Calculated properties

1. KIr2Si2 (#139): r²SCAN cell volume per atom 19 A^3/atom
2. LiAgSn2Te3 (#160): GGA-PBE mass per unit volume 5.93 g cm⁻³, energy relative to competing phases 13 meV/atom, cohesive energy 2.92 eV/atom
3. Zr8Zn (#189): r2SCAN+rVV10 (remark: the magnetic order is undecided) magnetic moment 0.2 Bohr magnetons per atom
4. PbMo2O6 (#225), wavelength: 633, thickness: 10: GGA-PBEsol minimum ħω_p over polarizations 5.12 eV, plasma frequency anisotropy ω_p,mid/ω_p,max along the principal axes 1, spectral width of the transparent region above the lowest plasmon frequency 0.85 eV, R at 633 nm 4 %, negative of the ratio of the real to the imaginary part of the permittivity at 633 nm 0.00, L* value 34
5. Mg6Pd (I4/mmm): r²SCAN mass per unit volume 2.90 g cm⁻³, energy relative to competing phases 40 meV/atom, cohesive energy 2.26 eV/atom, DOS at E_F 0.40 per eV per atom
6. LuCuTe2 (#160): Boltzmann transport at a constant relaxation time (r2SCAN's bands fitted to HSE06's, with spin-orbit coupling) conductivity effective mass at a hole concentration of 10²⁰ cm⁻³ and 600 K 0.38 m_e, Seebeck coefficient at 600 K and a hole concentration of 10²⁰ cm⁻³ in the constant relaxation time approximation 124 μV/K, n-type PF_best/PF_worst at 600 K and the optimal doping for the best axis 2.6, peak σS² along the most favourable axis relative to σS² along the least favourable axis at equal p-type doping (600 K) 1.3, n-type Fermi surface complexity factor N_v*K* at 10²⁰ cm⁻³ and 600 K 5.0, complexity factor N_v*K* at a hole doping level of 10²⁰ cm⁻³ and T = 600 K 1.5
7. Li2NiRu3Si2 (R3m): r²SCAN enthalpy of formation -0.4 eV/atom
8. Ti2Ta (#191): GGA-PBEsol PBEsol temperature derivative of pressure at constant volume and 300 K 3.61 MPa/K
9. AlI2Br (C2/m): r2SCAN+rVV10 electric field gradient V_zz at the I site 53.22 10²¹ V/m², η_Q(I) 0.03, highest pure quadrupole resonance frequency of iodine-127 265.5 MHz
10. CsMoAsO6 (#78): r²SCAN calculated E_P at the smallest direct gap 0.22 eV
11. InSn2Cl5 (P21/c), gap: HSE06, wavelength: 589, thickness: 500: r2SCAN+rVV10 calculated E_P at the smallest direct gap 0.00 eV
12. CaGeP2 (#122): r²SCAN cell volume per atom 23 A^3/atom
13. ScNbB4 (P6/mmm): r²SCAN cell volume per atom 9 A^3/atom
14. Hg3SnF6 (P21/c), gap: G0W0, wavelength: 589, thickness: 500: G₀W₀@r2SCAN calculated target G0W0 bandgap for the scissors-shifted spectrum 4.58 eV
15. LiTlHPO3 (#5), wavelength: 1064: crystal optics for second-harmonic generation (r2SCAN+rVV10's bands, shifted to HSE06's gap) walk-off angle along the optimal phase-matching direction at 1064 nm 0.9 °, birefringence value (Δn) at λ = 1064 nm 0.045, shortest phase-matched second-harmonic wavelength 473 nm
16. LuRh3C (Pm-3m): r²SCAN cell volume per atom 14 A^3/atom